Computed values

RPBE predicts that a vacancy of Ti in alpha-Ti (P63/mmc) (in the lowest form on its migration path) (remark: the same calculation in PBEsol missed its lab check) has a lowest eigenvalue of the elastic dipole tensor (positive for lattice expansion) of -5.6 eV, a middle principal value of the elastic dipole tensor P_ij (positive = expands the crystal) of -3.6 eV and a largest eigenvalue of the defect force-dipole tensor (positive when the defect expands the lattice) of -3.6 eV.
CCSD(T)//PBE0-D3(BJ) predicts that the gas-phase reaction SeH(iBu) → Se + isobutane (remark: not checked against measurements) has a ΔH_rxn at 298 K of 151.9 kJ mol⁻¹.
rev-vdW-DF2 predicts that gaseous Al2(NEt2)2(tBu)2H2 (from the crystal with space group P21/c, 2 formula units per primitive cell, hypothetical packing copied from the Ga analogue) has a dipole moment μ of 0.00 D, a mean Al–C bond distance of 2.009 Å and a mean Al–N bond distance of 1.986 Å.
PBE0-D3(BJ) on r2SCAN+rVV10 geometries predicts that the reaction Na-O + H2O → Na-OH + H-O of one molecule with one Na-O bond in glassy Na2Si2O5 (at a representative 2.33 Å Na–O bond, with the attacked Na coordinated by 5 O, and the leaving O by 1 Si and 3 Na at 94°, 101° and 113° to that bond) (remark: a learned potential made the glass) has a calculated band gap E_g at Γ of the pristine host (no molecule present) of 6.00 eV and a calculated reactant-state energy gap of the cell at the Gamma point (molecule alongside) of 6.09 eV.
rev-vdW-DF2 gives the reaction MoO2(NH3)Br* → MoO2(HBr)(NH2)* on Mo/N-terminated β-Mo2N(001) (remark: this method missed its lab check; only an estimate, as no saddle converged) an E_TS − E_IS, with the adsorbed reactant as initial state of 3.97 eV.
r2SCAN+rVV10 gives a (110) slab in vacuum with 10 cation layers cleaved from bulk rock-salt MgO (space group Fm-3m) ((2×2) surface cell of 50 Å², 2 NH3 adsorbed per side) (remark: not checked against measurements) a surface formation energy (mean of both faces, relative to the crystal and free NH3 at 0 K) of 1.40 J m-2 and an energy relative to the bulk rock salt (Fm-3m) phase and free NH3 at 0 K of 216.0 meV per cation.
PBEsol (partly with r2SCAN force constants) + T-matrix and Boltzmann transport predicts that N substituting for O (N_O) in bromellite (BeO) (uncharged, spin moment 1 μ_B per defect, 1e20 defects per cm³) (remark: the same calculation in r2SCAN missed its lab check; leaves out scattering by the defect's spin or reorientation) has a mean phonon-defect scattering rate τ⁻¹ at a frequency of 3 THz of 26 ns⁻¹, a mean phonon-defect scattering rate τ⁻¹ at a frequency of 4 THz of 140 ns⁻¹, a mean phonon-defect scattering rate τ⁻¹ at a frequency of 6 THz of 250 ns⁻¹, a mean phonon-defect scattering rate τ⁻¹ at a frequency of 8 THz of 110 ns⁻¹, a mean phonon-defect scattering rate τ⁻¹ at a frequency of 12 THz of 60 ns⁻¹ and a mean phonon-defect scattering rate τ⁻¹ at a frequency of 16 THz of 69 ns⁻¹.
binary-encounter-Bethe (BEB) theory on Hartree-Fock orbitals with an ωB97M-V threshold predicts that gaseous NiCl2(C2H4) (name: dichloro(ethylene)nickel) (remark: not checked against measurements; Hartree-Fock's electronic state may differ from DFT's) has a total ionization cross section at an incident electron energy of 100 eV of 13.3 Å², a total ionization cross section at an incident electron energy of 200 eV of 10.8 Å², a total ionization cross section at an incident electron energy of 500 eV of 6.53 Å² and a total ionization cross section at an incident electron energy of 1000 eV of 4.04 Å².
r2SCAN+rVV10 with HSE06 band edges predicts that Sn substituting for W (Sn_W) in 2H-WSe2 has a (+1/0) charge transition level above the VBM of 0.12 eV, a (+1/0) charge transition level below the CBM of 1.38 eV, a (0/-1) charge transition level above the VBM of 0.57 eV, a (0/-1) charge transition level below the CBM of 0.93 eV, a (-1/-2) charge transition level above the VBM of 1.07 eV and a (-1/-2) charge transition level below the CBM of 0.44 eV.
r2SCAN+rVV10 gives Ir lattice-matched in-plane to an Ti(0001) substrate a pseudomorphic strain of the layer relative to its own face-centred cubic (111) plane (positive when stretched) of 8.0 %.
r2SCAN on r2SCAN+rVV10 geometries predicts that a surface Ru atom (bonded to 9 Ru, and to N of the adsorbate; level with the adsorbate-free surface's top heavy atom; one of 3 alike) beside intact adsorbed benzotriazole on Ru(0001) (clean surface) (adsorbate coverage of 0.99 per nm²) has a Bader charge on Ru in the ground state of 0.08 e and a Bader charge on core-ionised Ru, counting the hole's positive charge of -0.20 e.
transition-state theory on HSE06-D3(BJ)//r2SCAN+rVV10 with a CCSD(T) cluster correction gives the reaction SiCl2(g) + Cl* → SiCl3* (insertion in a surface bond) at a surface Ge atom on Cl-covered Ge(111) (1.25 nm² cell) (remark: not checked against measurements) a log10 of the rate in s⁻¹ per unoccupied site for gas-phase reactant at 1 Torr crossing the barrier at 300 °C of -2.6, a log10 of the rate in s⁻¹ per unoccupied site for gas-phase reactant at 1 Torr crossing the barrier at 400 °C of -2.1, a log10 of the rate in s⁻¹ per unoccupied site for gas-phase reactant at 1 Torr crossing the barrier at 500 °C of -1.7, a log10 of the rate coefficient in s⁻¹ for crossing the barrier out of the adsorbed state at 300 °C of 5.5, a log10 of the rate coefficient in s⁻¹ for crossing the barrier out of the adsorbed state at 400 °C of 6.3 and a log10 of the rate coefficient in s⁻¹ for crossing the barrier out of the adsorbed state at 500 °C of 6.9.
HISS predicts that an O vacancy in amorphous In2O3 (180-atom sample no. 1, Fermi level at the conduction band minimum, against ½O2) (remark: a learned potential made the glass; not checked against measurements) has a formation energy E^f[X^q] of the lowest-energy site, q = +2 of 1.99 eV and a formation energy E^f[X^q] of the lowest-energy site, q = 0 of 2.93 eV.
DD-PBE0 on HSE06 geometries predicts that the vacancy neighboring a F interstitial defect (V_Si–F_i) in diamond cubic Si (charge -1, spin 1, about C3v symmetry, nucleus: F with 1 Si at 1.63 Å, part of the defect, 2.82 Å from the atom with the most spin) has an integrated spin magnetization in the atom's Voronoi volume of 0.059 electrons.
transition-state theory on r2SCAN+rVV10 predicts that the reaction Si-Si + H2 → Si-H + H-Si of one molecule with one Si-Si bond in silicon (amorphous, hydrogenated, 10 at.% H, cell formula H12Si108) (one 2.34 Å Si–Si′ bond selected for low TS energy, attacked Si with 4 Si nearest neighbors, leaving Si′ with 4, ∠Si–Si′–Si = 93°, 104°, 139° from this bond) (remark: not checked against measurements; a learned potential made the glass; other bonds change too; the highest of 3 saddles; rough, as the saddle's unstable mode wasn't resolved; no tunnelling or back reaction) has a base-10 logarithm of the ZPE-inclusive rate prefactor in s⁻¹ at 25 °C of 13.3, a log10 of the rate constant in s⁻¹ from the pre-reaction complex at 400 °C of 7.8, a base-10 logarithm of the ZPE-inclusive rate prefactor in s⁻¹ at 400 °C of 12.6, a log10 of the rate constant in s⁻¹ from the pre-reaction complex at 900 °C of 9.5 and a base-10 logarithm of the ZPE-inclusive rate prefactor in s⁻¹ at 900 °C of 12.3.
LDA on r2SCAN geometries gives shear displacement of 1/3[11-20] across the (0001) slip plane in Al2O3 (R-3c) (glide plane in the 0.48 Å interlayer gap) (remark: not checked against measurements; the true top may lie between two points) an unstable stacking-fault energy, also relaxed sideways of 2585 mJ/m².
HSE06 gives the O self-interstitial neighboring the O self-interstitial (O_i–O_i) in low quartz (SiO2) (charge +1, spin 1/2, about C2 symmetry, nucleus: O with 1 O at 1.16 Å, part of the defect and with the most spin, mean of 2 alike) a ¹⁷O A_iso of -37.1 MHz, a ¹⁷O anisotropic HFCC A_aniso (A∥ = A_iso + 2A_aniso) of -91.3 MHz, an eQV_zz/h at the ¹⁷O nucleus of 9.19 MHz, a quadrupole asymmetry parameter of 0.19, an integrated spin magnetization in the atom's Voronoi volume of 0.507 electrons and a s-orbital spin population in the atom's PAW sphere of 0.007 electrons.
r2SCAN+rVV10 predicts that wurtzite AlN with In on 8.33% of the cation sites ((0001) film at -3% biaxial strain, one quasi-random Al44In4N48 cell, uniform polarization reversal through the layered hexagonal structure) (remark: this method missed its lab check; real films switch at far lower fields) has a forward-switching intrinsic E_c, from the steepest gradient of the energy–polarization path of 57.2 MV/cm and an intrinsic coercive field from max. dE/dP along the path, backward switching of 57.1 MV/cm.
r2SCAN+rVV10 with HSE06 band edges gives Ni substituting for W (Ni_W) in 2H-WS2 (P63/mmc) (remark: less sure for a partly filled d or f shell; a lower state may be missing; this method missed its lab check) a (0/-1) charge transition level above the VBM of 0.69 eV and a (0/-1) charge transition level below the CBM of 0.89 eV.
HSE06 on r2SCAN geometries gives a Zn atom (neighbours O at 1.94, 2.00, 2.01 and 2.16 Å; H at 1.69 Å; nearest metal Zn at 2.90 Å; 1.69 Å from the defect) at interstitial H (charge 0; as H on metal; nearest metals Zn at 1.7 Å, Ga at 2.1 Å, Zn at 2.8 Å, Ga at 3.2 Å and In at 3.4 Å) in amorphous InGaZnO4 (cooled at 3 K/ps) (remark: a learned potential made the glass; this form is never the stable one in HSE06) a s-orbital spin population in the atom's PAW sphere of 0.000 electrons, a spin-up minus spin-down p occupancy of the atom's PAW sphere of 0.018 electrons and a d-orbital spin population in the atom's PAW sphere of 0.071 electrons.
r2SCAN-D4/SMD//B3LYP-D4 gives the H3PO4-assisted Si-N hydrolysis step in aqueous etching of SiCN (modeled by the Si(NH2)3-N(CH3)2 cluster) (extra explicit waters: 3, etchant: 1 M, mechanism: associative) (remark: this method missed its lab check) a free energy of adduct intermediate IM3 with respect to the isolated reactants at 25 °C of -105.0 kJ mol⁻¹, a Gibbs free energy of the fourth transition state (Si-O bond cleavage) relative to the separated reactants at 25 °C of -50.4 kJ mol⁻¹, a Gibbs free energy change from the separated reactants to the fourth intermediate (an adduct) at 25 °C of -99.6 kJ mol⁻¹, a Gibbs free energy of TS5 (H transfer) relative to the separated reactants at 25 °C of -93.0 kJ mol⁻¹, a ΔG(INT5, adduct) at 25 °C relative to separated reactants of -95.3 kJ mol⁻¹ and a Gibbs free energy of TS6 (Si-N bond cleavage) relative to the separated reactants at 25 °C of -64.6 kJ mol⁻¹.
ωB97M-V//ωB97X-D3(BJ) gives the gas-phase dissociation CrO3⁺ → CrO2⁺ + O (remark: not checked against measurements; unsure, as CCSD(T) disagrees; the double hybrid and the other functionals disagree) a dissociation energy at 0 K of 2.34 eV.
RPBE + harmonic transition-state theory on rescaled rev-vdW-DF2 geometries and vibrations predicts that outward diffusion of H at the Ru/Si-terminated CsCl-type RuSi(110) surface (the most weakly bound atom of an adsorbed layer of 9.6 H atoms/nm² (7 per cell), with the others left on the surface, from its most stable site up to 2.15 Å deep to that on the surface, no tunneling) (remark: not checked against measurements) has a base-10 logarithm of the rate constant in s⁻¹ at 200 °C of 13.0, a base-10 logarithm of the rate constant in s⁻¹ at 300 °C of 13.1 and a base-10 logarithm of the rate constant in s⁻¹ at 400 °C of 13.1.
ωB97M-V//ωB97X-D3(BJ) predicts that the gas-phase dissociation InMe2(hfac)⁻ → InMe2 + hfac⁻ (hfac: hexafluoroacetylacetonato) (remark: not checked against measurements) has a dissociation energy at 0 K of 2.17 eV.